First-principles data

With DLPNO-CCSD(T)/CBS//B3LYP-D4 plus ωB97M-V/SMD solvation, we obtain for the aqueous cleavage of the Si-O bond of SiF3-OSiH3 (a cluster model of SiO2) by HF2⁻ (1 further explicit water, etchant at 1 mol/L, an alternative to the lowest path found, associative path) (remark: this method missed its lab check; rough, as a constrained structure stands in for a saddle; with so few waters the barrier may be far off) a maximum Gibbs energy rise from the reactants or any minimum to a later transition state at 25 °C of 41.4 kJ mol⁻¹.